Computed values

Calculations on a hydrogen interstitial defect neighboring a sulfur substitutional on carbon (Hᵢ–S(C)) in 4H-SiC [P6₃mc, no. 186] (in its lowest form at each charge) with DD-r2SCAN (remark: not checked against measurements) yield a relaxation volume (charge +1, Fermi level at the valence band top) of 12.2 Å³, a relaxation volume (charge +1, Fermi level at the conduction band bottom) of 12.7 Å³, a slope of the formation energy with tensile biaxial strain in the (001) plane (charge +1, Fermi level at the valence band top) of -348 meV/%, a slope of the formation energy with tensile strain under uniaxial stress along [100] (charge +1, Fermi level at the valence band top, minimum over orientations) of -141 meV/% and a slope of the formation energy with tensile strain under uniaxial stress along [100] (charge +1, Fermi level at the valence band top, maximum over orientations) of -135 meV/%. With r2SCAN meta-GGA, we obtain for Mg on Hf's site next to W on Hf's site in monoclinic HfO2 [P21/c] (in its lowest form at each charge) (remark: not checked against measurements) a relaxation volume (charge 0) of -6.1 Å³, a slope of the formation energy with tensile biaxial strain in the (001) plane (charge 0) of 105 meV/% and a slope of the formation energy with tensile strain under uniaxial stress along [100] (charge 0) of 27 meV/%. Calculations on iron replacing indium at the intrinsic stacking fault on the (111) plane in InAs [F-43m, no. 216] (charge 0) with r2SCAN (VASP) yield a relaxation volume (far from the fault) of -15.4 Å³. With r2SCAN meta-GGA, we obtain for a scandium vacancy defect neighboring a carbon interstitial defect (Vac(Sc)–Cᵢ) in Al₂Sc [Fd-3m, no. 227] (in a hole beside the vacant site) a relaxation volume (192-site supercell) of 5.1 Å³, a distance from the defect atom to the nearest Al atom of 1.90 Å and a distance from the C defect atom to the center of the vacant site of 3.82 Å. With HSE06 hybrid DFT, we obtain for interstitial Ca in zinc-blende AlAs [F-43m] (in the lowest form on its migration path) (remark: not checked against measurements) a relaxation volume (charge +2, Fermi level at the valence band top) of 22.7 Å³ and a relaxation volume (charge +2, Fermi level at the conduction band bottom) of 15.8 Å³. Calculations on a zinc substitutional on aluminum neighboring a carbon substitutional on nitrogen (Zn(Al)–C(N)) in wurtzite AlN [P6₃mc, no. 186] (in its lowest form at each charge) with DD-r2SCAN (remark: the pair may not be bound; not checked against measurements) yield a relaxation volume (charge -2, Fermi level at the valence band top) of 8.8 Å³, a relaxation volume (charge -2, Fermi level at the conduction band bottom) of -5.3 Å³, a slope of the formation energy with tensile biaxial strain in the (001) plane (charge -2, Fermi level at the valence band top) of -433 meV/% and a slope of the formation energy with tensile strain under uniaxial stress along [100] (charge -2, Fermi level at the valence band top) of -154 meV/%. Calculations on an oxygen vacancy defect neighboring a fluorine substitutional on oxygen (Vac(O)–F(O)) in wurtzite BeO [P6₃mc, no. 186] (in its lowest form at each charge) with r2SCAN meta-GGA (remark: not checked against measurements) yield a relaxation volume (charge +1, Fermi level at the valence band top) of 0.2 Å³, a relaxation volume (charge +1, Fermi level at the conduction band bottom) of 8.1 Å³, a slope of the formation energy with tensile biaxial strain in the (001) plane (charge +1, Fermi level at the valence band top) of 68 meV/%, a slope of the formation energy with tensile strain under uniaxial stress along [100] (charge +1, Fermi level at the valence band top, minimum over orientations) of 18 meV/% and a slope of the formation energy with tensile strain under uniaxial stress along [100] (charge +1, Fermi level at the valence band top, maximum over orientations) of 29 meV/%. With r2SCAN meta-GGA, we obtain for Arᵢ migration in TiAl₃ [I4/mmm, no. 139] (at rest Ar takes a site of Al and pushes that atom out, at the highest saddle for diffusion within the (001) plane, Ar next to 4 Al and 2 Ti, host Al displaced off the lattice sites) (remark: rough, from a coarse k-mesh) a relaxation volume of 31.2 Å³. With DD-r2SCAN, we obtain for C on O's site next to La on Hf's site in HfZrO4 [Pc] (an ordered alloy, in its lowest form at each charge) (remark: the pair may not be bound; not checked against measurements) a relaxation volume (charge -3, Fermi level at the valence band top) of 25.1 Å³, a relaxation volume (charge -3, Fermi level at the conduction band bottom) of 18.7 Å³, a slope of the formation energy with tensile biaxial strain in the (001) plane (charge -3, Fermi level at the valence band top) of -443 meV/% and a slope of the formation energy with tensile strain under uniaxial stress along [100] (charge -3, Fermi level at the valence band top) of -54 meV/%. With HSE06 hybrid DFT, we obtain for S on O's site next to a vacancy of O in cubic Y2O3 [Ia-3] (in the lowest form on its migration path) (remark: a rival form or path lies close; not checked against measurements) a relaxation volume (charge +2, Fermi level at the valence band top) of 10.9 Å³ and a relaxation volume (charge +2, Fermi level at the conduction band bottom) of 20.1 Å³. With r2SCAN meta-GGA, we obtain for a sulfur interstitial defect (Sᵢ) in Mo₃Si [Pm-3n, no. 223] (most stable site, S next to 1 Si and 4 Mo, host Si displaced off the lattice sites) (remark: rough, from a coarse k-mesh) a relaxation volume of 20.2 Å³. Calculations on a molybdenum substitutional (Mo(C)) in cubic diamond (C) (in its lowest form at each charge) with HSE06 hybrid DFT yield a relaxation volume (charge 0) of 14.1 Å³, a slope of the formation energy with tensile biaxial strain in the (001) plane (charge 0) of -727 meV/% and a slope of the formation energy with tensile strain under uniaxial stress along [110] (charge 0) of -360 meV/%.